Simulation summary

Calculations on Pd4Pt4WMo2Cr in Pmm2 with MS1 (remark: doubtful: it includes the strain energy of another functional's geometry) yield a formation energy from the elements of -0.28 eV per atom. Calculations on LiNa5O6 in R32 with DFT (PBEsol) (remark: doubtful: the cell and its end members may not have kept one structure) yield a ΔE_mix vs. P-6m2 LiO and P-6m2 NaO of 67.19 meV/atom. Calculations on the (100) surface of Ca2Pd3Sb2 in C2/m (5.0 Å film) with hybrid DFT (HSE06) yield a calculated band gap of 0.00 eV. Calculations on substitutional Nb on the W site in WScF6 in Fm-3m (site fraction 1/4) with BEEF-vdW (remark: doubtful: a missing or small moment may come from starting with too little spin, or none) yield a substitution energy E_sub of -3.78 eV.